Calculated properties

GeBi$_{3}$SbTe$_{7}$ in #156, -2.25% biaxial strain parallel to (0001), zero out-of-plane strain
functional: HSE06@PBE
remark: doubtful: the step to a band edge, which was taken from another method's bands, may not hold here
theoretical smallest direct gap: 0.565 eV

ordered Sn$_{0.3}$Ge$_{0.3}$Si$_{0.4}$ in #44
functional: MACE-MPA-0 (machine-learned potential)
shear modulus (Hill average): 22.62 GPa
Young's modulus (Hill average): 60.67 GPa
Poisson's ratio (Hill average): 0.341
Vickers hardness (empirical estimate): 3.415 GPa
longitudinal speed of sound in a polycrystal: 4.556 km/s
transverse speed of sound in a polycrystal: 2.237 km/s

ScGaO$_{3}$ in #161
functional: PBEsol
density: 5.087 g/cm³
mean distance to the nearest neighbour: 1.960 Å
lattice constant a: 5.172 Å
lattice constant c: 13.75 Å
mean distance from the Ga site to its 6 nearest neighbours: 2.022 Å

CdPbSSe in P3m1
functional: PBE
electron effective mass: 0.27 m_e